Computed values

Calculations on inverse Heusler CoFe2Si (F-43m) with r2SCAN yield a computed bandgap energy of 0.0 eV.
With G0W0 with spin-orbit coupling, we obtain for trigonal Cd3Se2S (P3m1) a computed bandgap energy of 1.7 eV.
Calculations on bismuth platinate pyrochlore with GW (G0W0@r2SCAN) yield a computed bandgap energy of 2.0 eV.
With r2SCAN+rVV10, we obtain for monoclinic (C4H6O4)(CH4ON2) (C2/c) a computed bandgap energy of 5.3 eV.